| compound | symmetry | method | remark | density of states within about 0.2 eV of the Fermi level [states/eV per atom] |
|---|---|---|---|---|
| monoclinic Ba$_{2}$SbSiAs | P2$_{1}$/m, no. 11 | r2SCAN meta-GGA | doubtful | 0.160 |